Simulation summary

Within r²SCAN, ThAl [Cmcm] is found to have a polycrystalline transverse sound velocity of 2.231 km s⁻¹ and a Θ$_{D}$ (elastic) of 246.7 K.